{"compound": "a-In-Zn-O (cation ratio In:Zn = 2:1)", "system": "H atom (of a hydroxyl; nearest O at 0.969 and 2.12 Å; its O has Zn at 2.05 Å (which has 5 O), In at 2.20 Å (6 O)) at interstitial H (charge +1; as a hydroxyl; nearest metals Zn at 2.4 Å, In at 2.6 Å, In at 2.8 Å, In at 2.8 Å and In at 3.4 Å)", "method": "r²SCAN", "remark": "such values missed their lab check, which had only other elements; a learned potential made the glass; includes a lasting rearrangement of the glass", "electric quadrupole coupling constant C_Q of the ²H nucleus [MHz]": 0.293, "asymmetry η_Q of the quadrupole coupling tensor": 0.02}
{"compound": "a-Ga-Zn-O (cation ratio Ga:Zn = 2:1)", "system": "O atom (bonded to 2 Ga; 2.19 Å from the defect) at an O vacancy holding one H (charge +1; as H on metal; the missing O was bonded to 2 Ga and 1 Zn; nearest metals Ga at 1.8 Å, Zn at 2.1 Å, Ga at 2.7 Å, Ga at 3.6 Å and Ga at 3.6 Å)", "method": "r²SCAN", "remark": "such values missed their lab check; a learned potential made the glass", "¹⁷O NMR quadrupolar coupling parameter C_Q [MHz]": 4.71, "asymmetry η_Q of the quadrupole coupling tensor": 0.67}
{"compound": "HfSi2", "space_group": "Cmcm", "system": "C49 structure, axes c < a < b, in tension along [001], other stresses relaxed", "method": "r²SCAN", "remark": "past the first instability in r2SCAN", "bond length d of the most stretched Si–Si pair at a tensile strain of 12.5% [Å]": 2.501, "bond length d of the most stretched Si–Si pair at a tensile strain of 15% [Å]": 2.528, "bond length d of the most stretched Si–Si pair at a tensile strain of 17.5% [Å]": 2.562, "bond length d of the most stretched Si–Si pair at a tensile strain of 20% [Å]": 2.601, "bond length d of the most stretched Si–Si pair at a tensile strain of 22.5% [Å]": 2.645, "bond length d of the most stretched Si–Si pair at a tensile strain of 25% [Å]": 2.702}
{"compound": "rutile (titania)", "system": "titanium-site mercury (Hg_Ti), total spin moment of 1 μB in the -1 charge state and 0 μB in the -2 charge state", "method": "r²SCAN", "remark": "one charge is never the lowest (negative U); depends on the cell's size; the host also self-traps holes; from an extrapolated curve; such barriers missed their lab check, and real ones can be far lower", "ΔE_b for h⁺ capture (Marcus), initial charge state -2 [eV]": 0.07}
{"compound": "Zn-Zr co-doped wurtzite GaN with 16.7% Zn and 16.7% Zr on the cation sites", "system": "film orientation (0001), -2% biaxial strain, single quasi-random Ga32Zn8Zr8N48 supercell, lowest unconstrained path located for switching 48 formula units", "method": "HSE06 on r²SCAN+rVV10 geometries", "calculated electronic band gap (at the transition state) [eV]": 2.67}
{"compound": "p(2×2)-O on Ru(0001) at a quarter monolayer in hcp hollows", "system": "band of the C-H stretch of CH3 bonded to N (the higher in wavenumber of 2 such; one mode per cell) at the reacting site after the step SiMe3(NMe2) → SiMe3* + NMe2*, cell covering 1.0 square nanometres", "method": "GGA-PBEsol", "remark": "such values missed their lab check in r2SCAN+rVV10; the product may have lower forms", "wave number (harmonic) [1/cm]": 2896}
{"compound": "(010) surface of YF3", "system": "reaction YI* + F* + SiI4(g) → YI2* + SiFI3(g) at a top Y atom (originally bonded to 8 F), simulation cell with a 1.66 nm² cross-section parallel to the surface", "method": "ωB97M-V//r²SCAN+rVV10", "remark": "not checked against measurements", "reaction energy for uptake of the ligand [eV]": -0.45}
{"compound": "the reaction SiH2Cl2* → SiHCl2* + H* on Co/Si-terminated CoSi(100) precovered with 3.4 CO per nm²", "system": "1.17 nm² cell", "method": "rev-vdW-DF2", "breaking Si-H bond distance at the TS [Å]": 2.69, "modulus of the imaginary harmonic frequency of the transition structure on a rigid slab [1/cm]": 409, "total net Bader charge of the adsorbed species in the TS geometry [e]": -0.34, "ΔZPE‡ (forward) [eV]": -0.07}
{"compound": "HfSiO4 (hafnium orthosilicate)", "space_group": "No. 141", "system": "hafnium-site scandium (Sc_Hf), total spin moment of 1 μB in the 0 charge state and 0 μB in the -1 charge state", "method": "DD-r²SCAN", "remark": "the same atoms are lower as another defect", "generalised configuration coordinate offset ΔQ between the 0 and -1 charge states [amu^½ Å]": 2.98, "largest shift in atomic position between the relaxed 0 and -1 charge states [Å]": 0.24}
{"compound": "ordered Hf0.5Zr0.5O2", "space_group": "No. 7", "system": "hafnium-site gallium neighboring hafnium-site gallium (Ga_Hf–Ga_Hf), polar orthorhombic phase, Hf and Zr in alternate (001) planes, charge -1, spin 1/2, about C1 symmetry, nucleus: Zr with 7 O at 2.03 to 2.29 Å, 2.19 Å from the atom with the most spin", "method": "r²SCAN on HSE06 geometries", "remark": "this charge is never the stable one; the isotropic part is numerically unsure by about 3 MHz; the isotropic part lacks core polarization; in a test radical the isotropic part was over 25% off the all-electron value", "⁹¹Zr isotropic hyperfine coupling constant [MHz]": 5.55}
{"compound": "reaction of HF with TaO(OH)2–OTaO(OH)2 (model compound for Ta2O5) that cleaves the Ta–O linkage in aqueous solution", "system": "2 additional explicit waters, etchant concentration 1 mol/L, via initial coordination of the entering group to the metal", "method": "r²SCAN-D4/SMD//B3LYP-D4", "remark": "this method missed its lab check; the vibrations don't confirm a saddle; the metal has fewer neighbors than in many solids, so may react far more easily than its film; the metal may hold too few waters; ωB97M-V's barriers on metals are below measured ones; forms with a further bridge, which can be much lower, were left out", "maximum Gibbs energy rise from the reactants or any minimum to a later transition state at 25 °C [kJ/mol]": 65.7, "log10 of the Eyring rate constant per bond (s⁻¹) at 25 °C and 1 M etchant": 1.3}
{"compound": "adsorbate-free Co(0001)", "system": "C atom (bonded to 2 H and C, and to 2 Co of the surface; one of 2 alike) of intact adsorbed C2H4, 1.19 nm⁻² coverage", "method": "RPBE ΔSCF on r²SCAN+rVV10 geometries", "C 1s BE (vs. E_F, one-point calibration to experiment) [eV]": 284.16}